Computed values

With r²SCAN, we obtain for Cu3SbSe4 [I-42m, #121] (+1% uniaxial strain parallel to [001]) an average transverse strain of -0.382 %. Calculations on TiTa2Sr3O9 [P-3m1, #164] (-2.4% uniaxial strain parallel to [11-20]) with r²SCAN yield an average transverse strain of 0.720 %. With r²SCAN, we obtain for Nb5Mo3 [P4/mmm] (-0.8% uniaxial strain along [001]) an average transverse strain of 0.207 %. Calculations on MnB2 (manganese diboride) [P6/mmm, #191] (-1.2% uniaxial strain parallel to [0001]) with PBEsol yield an average transverse strain of 0.222 %. Calculations on ordered AlAs0.75Sb0.25 [R3m, #160] (-1% uniaxial strain parallel to [0001]) with HSE06 yield an average transverse strain of 0.206 %. With HSE06, we obtain for KRhSe2 [R-3m] (-2% uniaxial strain along [0001]) an average transverse strain of 0.415 %. With PBEsol, we obtain for Pb3Al2La2Ge [P3m1, #156] (-0.8% uniaxial strain parallel to [11-20]) an average transverse strain of 0.334 %. With PBEsol, we obtain for Mg2SnSiN4 [I-4] (-1% uniaxial strain along [001]) an average transverse strain of 0.400 %. With PBEsol, we obtain for ScHf2Fe9 [R-3m] (-4.5% uniaxial strain along [0001]) an average transverse strain of 1.484 %. Calculations on Al4B3P3As4 [R3m] (-0.75% uniaxial strain along [0001]) with r²SCAN yield an average transverse strain of 0.174 %. Calculations on MgHg5Te6 [P3m1] (+1% uniaxial strain along [11-20]) with r²SCAN yield an average transverse strain of -0.355 %. With r²SCAN, we obtain for In5LiS4Se4 [P-42m, #111] (-1% uniaxial strain parallel to [110]) an average transverse strain of 0.290 %.